Calculated properties

Compound, Space group, Case, Functional, Remark, Result
gas-phase reaction MoCl5 + HOSiH2OSiH2OH → Mo(OSiH2OSiH2OH)Cl4 + HCl, -, second reactant: a molecular model of a pair of neighbouring silanols; surface modeled: silica, transition-state theory with Eckart tunneling on PBE0-D3(BJ)//ωB97X-D3(BJ), "not checked against measurements; a proton relay through the neighboring OH wasn't searched, and can be far lower", common logarithm of the high-pressure limiting rate coefficient in cm³ molecule⁻¹ s⁻¹ at 100 °C -15.5; common logarithm of the high-pressure limiting rate coefficient in cm³ molecule⁻¹ s⁻¹ at 200 °C -15.7; common logarithm of the high-pressure limiting rate coefficient in cm³ molecule⁻¹ s⁻¹ at 300 °C -15.8; common logarithm of the high-pressure limiting rate coefficient in cm³ molecule⁻¹ s⁻¹ at 400 °C -15.8
"Hf₀.₅Zr₀.₅O₂:Yb (Pca2₁, 18.8% cation-site substitution, 4.69% of O sites vacant for charge balance)", -, "stress-free, one quasi-random Hf13Zr13Yb6O61 cell, single domain, axis 1 the long one and 3 along the polarization as counted from fluorite", HSE06, not checked against measurements; the polar phase is strongly distorted, elastic stiffness coefficient c44 (Voigt notation) 72 GPa; elastic stiffness coefficient c55 (Voigt notation) 60 GPa; elastic stiffness coefficient c66 (Voigt notation) 85 GPa
"I atom transfer from adsorbed SiI₂OH to the Si-terminated (112) surface of tetragonal WSi₂, leaving SiIOH*", -, -, rev-vdW-DF2, this method missed its lab check; the saddle has no imaginary mode on a rigid slab, "ETS − EIS, with the adsorbed reactant as initial state 0.02 eV"
low-density non-crystalline InGaZnO₄ (mass density 4.75 g/cm³), -, "In atom (neighbours O at 2.10, 2.10, 2.11, 2.19 and 2.20 Å; nearest metal In at 3.15 Å; 2.34 Å from the defect) at an O vacancy (charge +1; the missing O was bonded to 1 In, 2 Ga and 1 Zn; nearest metals Ga at 1.9 Å, Ga at 2.1 Å, In at 2.3 Å, Zn at 2.5 Å and Ga at 2.9 Å)", HSE06 on r2SCAN geometries, a learned potential made the glass; this form is never the stable one in HSE06, spin-up minus spin-down s-electron count in the atomic PAW sphere 0.007 electrons; p-projected spin density integrated over the atomic PAW sphere 0.002 electrons; d component of the site-projected spin magnetisation (PAW sphere) 0.002 electrons
clean monoclinic HfO₂(1̄11) surface, -, "C atom (in C9H24HfN3; bonded to 3 H and C; C-C 1.53 Å; one of 2 alike) of the adsorbed product of the step Hf(NEtMe)4 → Hf(NEtMe)3* + NEtMe*, coverage 0.76 per nm²", r2SCAN ΔSCF on r2SCAN+rVV10 geometries, not checked against measurements; the product may have lower forms, C 1s binding energy shift relative to C bonded to 3 H and one C in gas-phase Hf(NEtMe)4 0.15 eV; initial-state part of the C 1s shift (relative to C bonded to 3 H and C in gaseous Hf(NEtMe)4) 0.99 eV; final-state (screening) part of the C 1s shift (relative to C bonded to 3 H and C in gaseous Hf(NEtMe)4) -0.84 eV
(100) HfF₄, -, "reaction Hf* + 4 F* + Ga(NMe2)3(g) → Hf vacancy + HfF3(NMe2)(g) + GaF(NMe2)2(g) at a top Hf atom (originally bonded to 6 F), 1.52 nm² cell", rev-vdW-DF2//r2SCAN+rVV10, r2SCAN+rVV10 missed its lab check on which materials etch, ΔE_rxn per atom removed (overall reaction) 3.05 eV
diamond cubic Si, Fd3̄m, "Nᵢ, charge 0, spin 1/2, about Cs symmetry", HSE06, -, total spin population on the N atoms 0.02 electrons; total spin population on the Si atoms 0.98 electrons
gaseous HfEtCl3⁺, -, "doublet, cation of: trichloro(ethyl)hafnium", ωB97X-D3(BJ), -, stockholder (Hirshfeld) charge on Hf 0.77 e; Hirshfeld partial charge on the ethyl (Et) ligand 0.45 e; Hirshfeld partial charge on each chlorine atom -0.07 e; Hirshfeld spin population ρ_spin(Hf) 0.18; Hirshfeld spin on the Et ligand 0.79; integrated spin density on each Cl atom (Hirshfeld partitioning) 0.01
amorphous Ga2O3, -, "Ga atom (bonded to 5 O; 3.62 Å from the defect) at interstitial H (charge -1; as H on metal; nearest metals Ga at 1.6 Å, Ga at 2.8 Å, Ga at 2.9 Å, Ga at 3.0 Å and Ga at 3.2 Å)", LAK on r2SCAN geometries, such values missed their lab check; a learned potential made the glass; usually not the lowest form at this charge, gallium-71 quadrupolar coupling C_Q -9.8 MHz
gas-phase reaction ZnEt2 + H2S → ZnEt(SH) + C2H6, -, -, ωB97M(2)//PBE0-D3(BJ), not checked against measurements, "molar enthalpy of reaction, Δ_rH_m, at 298 K -122.4 kJ mol⁻¹"
Al-to-Sc ligand transfer on Al/Sc-terminated Al₃Sc(111) (Al(CH₃CH(CH₂)CH₃)3Br* + ScBr₂* → Al(CH₃CH(CH₂)CH₃)2Br* + Sc(CH₃CH(CH₂)CH₃)Br₂*), -, -, harmonic transition-state theory on rev-vdW-DF2, "this method missed its lab check on barriers; the saddle is only one stage's, and another may be higher; DFT didn't follow the whole path", "log10 of the forward rate constant in site⁻¹ s⁻¹ at 200 °C and unit coverages 6.5; log10 of the forward rate constant in site⁻¹ s⁻¹ at 300 °C and unit coverages 7.8; log10 of the forward rate constant in site⁻¹ s⁻¹ at 400 °C and unit coverages 8.6; log10(k_rev/s⁻¹) at 300 °C, per site at unit coverages 0.8"
amorphous oxide with a metal composition of In:Ga:Zn = 5:1:6, -, "O atom (bonded to 3 In and 1 Zn; 2.44 Å from the defect) at an O vacancy holding two H (charge 0; as two H on metals; the missing O was bonded to 1 In and 3 Zn; nearest metals Zn at 1.9 Å, Zn at 1.9 Å, In at 2.1 Å, Zn at 2.2 Å and In at 3.6 Å)", r²SCAN, not checked against measurements; a learned potential made the glass; with the core hole its sign may differ, initial-state O 1s core-level shift (CLS) from the mean O binding energy in the defect-free film 0.10 eV; change in the atom's initial-state O 1s binding energy on introducing the defect -0.31 eV